First-principles data

## Ga$_{2}$Mg$_{4}$Nd (061) surface (Cmmm)
r2SCAN meta-GGA results
specific surface energy: 0.96 J/m2

## Ba$_{2}$O$_{11}$PrV$_{3}$ (P2$_{1}$/c)
r2SCAN+U with the gap of HSE06, with independent particles results
film extinction coefficient at 365 nm: 0.00
film refractive index at 365 nm: 2.09

## GdAlO3 perovskite (Pnma)
r2SCAN, with a whole hole results
O K-edge XANES first-peak cross section (full core hole): 0.944 Mb
energy of the first absorption maximum at the oxygen K edge in the full-core-hole (FCH) approximation: 535.43 eV
first inflection point of the O K-edge with a full core hole: 532.4 eV
position of the oxygen K-edge absorption maximum in the full core-hole (FCH) approximation: 541.8 eV

## Rb3CuSe2 (R-3c)
HSE06 with spin-orbit coupling, on the junction's k-mesh results
calculated E$_{g}$ of the junction material (with SOC): 2.75 eV

## TaW2 (Fmmm)
r2SCAN+rVV10 results
shear modulus G: 115 GPa
Young's modulus of elasticity: 304 GPa

## Ag$_{3}$Se$_{3}$Sm (0001) surface (R$\bar{3}$)
r2SCAN meta-GGA results
specific surface energy: 0.21 J/m2

## Ca$_{5}$In$_{2}$Sb$_{6}$ (Pbam)
r2SCAN meta-GGA results
calculated E$_{P}$ at the smallest direct gap: 0.03 eV

## Mg$_{3}$Sc$_{4}$Zn (P4/mmm)
r2SCAN meta-GGA results
calculated energy band gap: 0.00 eV